First-principles data

[r2SCAN] cubic CaAs [Fm-3m]: density = 3.532 g/cm³, mean distance to the nearest neighbour = 3.001 Å, lattice constant a = 6.003 Å, shortest distance from Ca to another atom = 3.001 Å
[PBEsol] tetragonal FeCuCaP2 [I-4m2] (remark: not the ground state): density = 5.099 g/cm³, mean distance to the nearest neighbour = 2.426 Å, lattice constant a = 3.856 Å, lattice constant c = 9.698 Å, mean distance from the Cu site to its 4 nearest neighbours = 2.288 Å